Computed values

r²SCAN run on YMn8Fe4 (Cm) finished: ħω_p = 1.66 eV, r.m.s. Fermi speed = 1.43 ×10⁵ m/s, ρλ = 27.5 ×10⁻¹⁶ Ω m², lowest free-carrier plasma energy = 1.30 eV, ωp,max = 2.07 eV, resistivity × MFP along the best axis = 18.7 ×10⁻¹⁶ Ω m²
r²SCAN shifted to the HSE06 gap run on Na8TiAs4 (Fd-3m) finished: refractive index in the long-wavelength limit = 2.61, ε∞ = 6.82, index of refraction at 589 nm = 3.44, direct absorption onset at α = 1 μm⁻¹ = 1.89 eV, calculated offset of the absorption onset above the band gap = 0.12 eV, direct absorption onset at α = 10 μm⁻¹ = 2.02 eV
r²SCAN+rVV10 run on C24H28N2O6 (P-1) finished: hole mass along an axis tilted 11° from [10−1] = 14 mₑ, valence-band hole effective mass at an angle of 25° to the reciprocal axis a* = 23 mₑ
r²SCAN+U run on CsMn2V2O7Cl (Pma2) finished: electron effective mass me* along the a direction = 21 mₑ, effective electron mass in the c direction = 22 mₑ, electron effective mass along b = 37 mₑ
r²SCAN run on Zn3Al12Ge (P4/mmm) finished: reflectance trough wavelength = 730 nm, minimum reflectance of the dip = 81 %
r²SCAN+U+rVV10 run on Rb3MnCl7 (P4/mbm) finished: Bader volume averaged over Rb sites = 28.1 Å³, Bader volume averaged over Mn sites = 8.2 Å³, Bader volume averaged over Cl sites = 31.1 Å³
r²SCAN run on VCrP4 (Cm) finished: elastic stiffness constant C46 = 14.7 GPa
r²SCAN+rVV10 shifted to the HSE06 gap run on CaMgTe2 (R-3m) finished: ordinary refractive index at 589 nm = 2.83, index of refraction along c at a wavelength of 589 nm = 2.85
r²SCAN run on RbPbVO4 (P21/m) finished: distance to the convex hull = 11 meV/atom, atomization energy per atom = 5.00 eV per atom, D_calc = 4.94 g/cm^3, energy of formation including the spin-orbit interaction = -2.154 eV per atom
r²SCAN+rVV10 run on C5NCl5 (Pc) finished: modulus of elasticity in shear = 6.6 GPa, E = 17.1 GPa, Poisson's ratio σ = 0.29, D_calc = 2.12 g/cm^3, bulk modulus (K) = 12.9 GPa, universal anisotropy = 3.2
r²SCAN+rVV10 run on C12H24N3O12Tb (R3) finished: elastic stiffness constant C11 = 30.5 GPa, elastic stiffness constant C12 = 10.5 GPa, elastic stiffness constant C13 = 13.4 GPa, elastic stiffness constant C33 = 50.3 GPa, elastic stiffness constant C44 = 13.0 GPa, elastic stiffness constant C14 = 1.1 GPa
r²SCAN run on La2Au7Al12 (P-3) finished: Bader volume averaged over La sites = 21.9 Å³, Bader volume averaged over Au sites = 34.8 Å³, Bader volume averaged over Al sites = 8.9 Å³
r²SCAN+rVV10 run on KInHfTe3 (P21/m) finished: volume = 33 Å^3/atom
r²SCAN run on CaMgZn11 (C2/m) finished: distance between nearest zinc atoms = 2.55 angstrom, first-neighbor distance r(Mg–Zn) = 2.62 angstrom, first-neighbor distance r(Ca–Zn) = 3.16 angstrom
r²SCAN+U run on Sr2Pb2EuCu3O8 (P4/mmm) finished: Vzz(Sr) = -1.58 ×10²¹ V/m², asymmetry parameter of the electric field gradient at Sr = 0.00, Sr NQCC (absolute value) = 11.6 MHz, highest ν_NQR(Sr) = 1.94 MHz, Vzz(Pb) = -63.3 ×10²¹ V/m², asymmetry parameter of the electric field gradient at Pb = 0.00
r²SCAN run on Ca3Y2Mg4 (P-3m1) finished: first-neighbor distance r(Y–Mg) = 3.25 angstrom, first-neighbor distance r(Ca–Mg) = 3.28 angstrom
r²SCAN+rVV10 run on RbK2In3Br6 (C2/m) finished: Rb 4p PDOS per atom integrated over occupied states = 6.0, barycentre of the filled part of the Rb 4p band referenced to the valence band edge Ev = -10.13 eV, K 3p PDOS per atom integrated over occupied states = 6.0, barycentre of the filled part of the K 3p band referenced to the valence band edge Ev = -12.86 eV, In 5s PDOS per atom integrated over occupied states = 1.9, barycentre of the filled part of the In 5s band referenced to the valence band edge Ev = -2.24 eV
r²SCAN run on HfZrFeNi (F-43m) finished: ε″ (interband, 3 eV) = 13, ε″ (interband, 5 eV) = 13
r²SCAN+rVV10 run on Na2CdGeS4 (I-4) finished: Bader volume averaged over Na sites = 10.4 Å³, Bader volume averaged over Cd sites = 20.2 Å³, Bader volume averaged over Ge sites = 12.9 Å³, Bader volume averaged over S sites = 34.9 Å³
r²SCAN run on YScPt2 (P4/mmm) finished: ħω_p = 6.62 eV, r.m.s. Fermi speed = 7.92 ×10⁵ m/s, ρλ = 9.08 ×10⁻¹⁶ Ω m², lowest free-carrier plasma energy = 6.58 eV, ωp,max = 6.64 eV, resistivity × MFP along the best axis = 9.05 ×10⁻¹⁶ Ω m²
r²SCAN+U run on BiNiUO6 (P-3) finished: critical temperature for antiferromagnetic order = 14 K, mean-field transition temperature TMF = 22 K, Curie–Weiss temperature = -2.1 K, magnon energy bandwidth = 6.9 meV, maximum magnon velocity v_max = 1.9 km s⁻¹, minimum spin-wave velocity = 1.1 km s⁻¹
r²SCAN run on Zr2GeSi (P21/m) finished: average QTAIM charge of Zr = 1.35 e, average QTAIM charge of Ge = -1.30 e, average QTAIM charge of Si = -1.39 e
r²SCAN+rVV10 shifted to the HSE06 gap run on C16H14Br2CuN2O4 (C2/c) finished: refractive index along the b axis at 589 nm = 1.71, index of refraction at 589 nm for light polarized 14° from the c-axis = 1.88, n (λ = 589 nm, E at 40° to a) = 2.19
r²SCAN run on Cs2HgZn3F12 (C2/m) finished: Fermi-level density of states g(EF) in the presence of SOC = 0.22 per eV per atom
r²SCAN run on K3Li2ZnF8 (C2/m) finished: n-type DOS effective mass = 16 mₑ, electron effective density of states (Nc) at room temperature = 1.5e+21 cm⁻³, CB1–CB2 separation within the CBM spin channel = 0.00 eV, hole DOS mass mdh = 27 mₑ, valence band effective density of states Nv at room temperature = 3.5e+21 cm⁻³, splitting between the top valence band and the next same-spin band = 0.00 eV
r²SCAN run on HfFe4B (P6/mmm) finished: local magnetic moment on B = -0.14 μ_B
r²SCAN run on TaVB3 (Cmcm) finished: bulk modulus B = 304 GPa
r²SCAN run on Rb3CeAc3O8 (R-3m) finished: Vzz(Rb) = -6.97 ×10²¹ V/m², asymmetry parameter of the electric field gradient at Rb = 0.04, Rb NQCC (absolute value) = 22.5 MHz, highest ν_NQR(Rb) = 11.3 MHz, Vzz(Ce) = 23.7 ×10²¹ V/m², asymmetry parameter of the electric field gradient at Ce = 0.00
r²SCAN shifted to the HSE06 gap run on YbYV2O8 (I-4m2) finished: refractive index in the long-wavelength limit = 1.90, ε∞ = 3.60, index of refraction at 589 nm = 1.92, Δn(λ → ∞) = 0.141, Δn(589 nm) = 0.149, Abbe number Vd = 50
r²SCAN run on CaCuGa2 (Cmcm) finished: E_form = -0.4 eV per atom
r²SCAN run on Ca2RhO4 (Cmmm) finished: magnetization M = 0.0 Bohr magnetons per atom
r²SCAN run on YSc2MgPd4 (R-3m) finished: average interband ε₂ between 800 and 2500 nm = 26